DFT results

Compound & Case & Functional & Remark & Result \\
\hline
two-atom system of uncharged Mo and I in free space & most stable electronic state found, E = 0 for the dissociated atoms & scalar-relativistic CCSD(T) & not checked against measurements & energy relative to the separated atoms at R = 1.4 Å 55.53 eV; energy relative to the separated atoms at R = 1.5 Å 36.62 eV; energy relative to the separated atoms at R = 1.6 Å 23.86 eV; energy relative to the separated atoms at R = 1.8 Å 9.098 eV; energy relative to the separated atoms at R = 2 Å 2.035 eV; energy relative to the separated atoms at R = 2.2 Å -1.167 eV \\
an isolated pair of neutral Al and Rh atoms & lowest electronic state found, relative to the separate atoms & scalar-relativistic ωB97M-V & not checked against measurements & energy relative to the separated atoms at R = 1.1 Å 57.88 eV; energy relative to the separated atoms at R = 1.2 Å 34.72 eV; energy relative to the separated atoms at R = 1.3 Å 20.27 eV; energy relative to the separated atoms at R = 1.4 Å 11.20 eV; energy relative to the separated atoms at R = 1.5 Å 5.469 eV; energy relative to the separated atoms at R = 1.6 Å 1.833 eV \\
two-atom system of uncharged Y and Cs in free space & most stable electronic state found, E = 0 for the dissociated atoms & scalar-relativistic Hartree-Fock & not checked against measurements & energy relative to the separated atoms at R = 0.8 Å 644.2 eV; energy relative to the separated atoms at R = 0.9 Å 420.0 eV; energy relative to the separated atoms at R = 1 Å 286.6 eV; energy relative to the separated atoms at R = 1.1 Å 200.6 eV; energy relative to the separated atoms at R = 1.2 Å 142.2 eV; energy relative to the separated atoms at R = 1.3 Å 101.7 eV \\
two-atom system of uncharged Ag and La in free space & most stable electronic state found, E = 0 for the dissociated atoms & scalar-relativistic MP2 & not checked against measurements; less sure, as one determinant describes the pair poorly & energy relative to the separated atoms at R = 1.5 Å 29.89 eV; energy relative to the separated atoms at R = 1.6 Å 19.27 eV; energy relative to the separated atoms at R = 1.8 Å 7.782 eV \\
an isolated pair of neutral Ar and La atoms & lowest electronic state found, relative to the separate atoms & scalar-relativistic CCSD(T) & not checked against measurements & energy relative to the separated atoms at R = 0.4 Å 3200.3 eV; energy relative to the separated atoms at R = 0.45 Å 2334.8 eV; energy relative to the separated atoms at R = 0.5 Å 1743.6 eV; energy relative to the separated atoms at R = 0.6 Å 996.1 eV; energy relative to the separated atoms at R = 0.7 Å 604.3 eV; energy relative to the separated atoms at R = 0.8 Å 391.7 eV \\
an isolated pair of neutral Ne and Ca atoms & lowest electronic state found, relative to the separate atoms & scalar-relativistic ωB97M-V & not checked against measurements & energy relative to the separated atoms at R = 0.4 Å 945.3 eV; energy relative to the separated atoms at R = 0.45 Å 706.4 eV; energy relative to the separated atoms at R = 0.5 Å 521.2 eV; energy relative to the separated atoms at R = 0.6 Å 289.3 eV; energy relative to the separated atoms at R = 0.7 Å 170.5 eV; energy relative to the separated atoms at R = 0.8 Å 107.2 eV \\
two-atom system of uncharged He and Ir in free space & most stable electronic state found, E = 0 for the dissociated atoms & scalar-relativistic LDA & not checked against measurements & energy relative to the separated atoms at R = 0.35 Å 693.0 eV; energy relative to the separated atoms at R = 0.4 Å 487.9 eV; energy relative to the separated atoms at R = 0.45 Å 349.4 eV; energy relative to the separated atoms at R = 0.5 Å 254.0 eV \\
two-atom system of uncharged Ca and Sb in free space & most stable electronic state found, E = 0 for the dissociated atoms & scalar-relativistic ωB97M-V & not checked against measurements & energy relative to the separated atoms at R = 2 Å 3.856 eV; energy relative to the separated atoms at R = 2.2 Å 1.413 eV; energy relative to the separated atoms at R = 2.4 Å 0.082 eV; energy relative to the separated atoms at R = 2.6 Å -0.593 eV \\
two-atom system of uncharged Be and Xe in free space & most stable electronic state found, E = 0 for the dissociated atoms & scalar-relativistic MP2 & not checked against measurements; less sure, as one determinant describes the pair poorly & energy relative to the separated atoms at R = 0.5 Å 513.0 eV \\
an isolated pair of neutral S and Fe atoms & lowest electronic state found, relative to the separate atoms & scalar-relativistic MP2 & not checked against measurements & energy relative to the separated atoms at R = 0.5 Å 821.4 eV; energy relative to the separated atoms at R = 0.6 Å 476.0 eV; energy relative to the separated atoms at R = 0.7 Å 277.6 eV; energy relative to the separated atoms at R = 0.8 Å 156.1 eV; energy relative to the separated atoms at R = 0.9 Å 89.70 eV; energy relative to the separated atoms at R = 1 Å 52.87 eV \\
two-atom system of uncharged Li and Ar in free space & most stable electronic state found, E = 0 for the dissociated atoms & scalar-relativistic r²SCAN & not checked against measurements & energy relative to the separated atoms at R = 3.25 Å 0.042 eV \\
two-atom system of uncharged K and Ga in free space & most stable electronic state found, E = 0 for the dissociated atoms & scalar-relativistic PBE0 & not checked against measurements & energy relative to the separated atoms at R = 1.8 Å 5.276 eV; energy relative to the separated atoms at R = 2 Å 2.661 eV; energy relative to the separated atoms at R = 2.2 Å 1.227 eV; energy relative to the separated atoms at R = 2.4 Å 0.454 eV; energy relative to the separated atoms at R = 2.6 Å 0.067 eV; energy relative to the separated atoms at R = 2.8 Å -0.312 eV \\